First-principles data

Q: What does DFT (r2SCAN) give for Ru6AlSi [P4/mmm]?
A: The density is 10.18 g cm⁻³, the mean nearest-neighbour (NN) spacing is 2.643 Å, the length of lattice vector a is 3.816 Å, the unit cell dimension c is 7.411 Å and the average distance from the Ru site to its 12 nearest neighbors is 2.673 Å.

Task: estimate the DFT (PBEsol) result for monoclinic CdSiO$_{3}$ (uniaxially strained by +2% along [010]).
Answer: first-shell O bond distance (max.) 1.676 Å and mean ε$_{trans}$ -0.655 %

Task: estimate the DFT (r2SCAN) result for SrGaTaO$_{5}$ [C2/c, monoclinic].
Answer: m$_{e}$* 0.73 mₑ

Task: estimate the OFR2 result for MgCd$_{3}$Zn$_{6}$S$_{10}$ [Pm, monoclinic].
Answer: hole conductivity effective mass (directional harmonic mean) 0.528 mₑ

Q: What does MACE-MPA-0 (machine-learned potential) give for HfNbInC [P$\bar{3}$m1, trigonal]?
A: The G$_{VRH}$ is 87.70 GPa, the isotropic Young's modulus in the Voigt–Reuss–Hill (VRH) scheme is 220.9 GPa, the C11 is 276.4 GPa, the C12 is 99.29 GPa, the C13 is 90.71 GPa and the C33 is 263.7 GPa.

Q: What does rMS-RPBEl give for CB$_{4}$Cl$_{6}$O [R3m, rhombohedral] (remark: doubtful)?
A: The hole conductivity effective mass (directional harmonic mean) is 4.869 mₑ.

Q: What does DFT (PBEsol) give for YMnFeGe$_{2}$ [I$\bar{4}$m2, tetragonal] ((001) biaxial strain, ε$_{∥}$ = +1.5%, ε$_{⊥}$ = 0)?
A: The mean nearest-neighbour (NN) spacing is 2.518 Å, the shortest bond length from Fe to its first coordination sphere is 2.379 Å and the first-shell Fe bond distance (max.) is 2.379 Å.

Q: What does DFT (PBEsol) give for MnS [P4$_{2}$/mnm, tetragonal]?
A: The magnetic moment per atom is 0.00 Bohr magnetons per atom.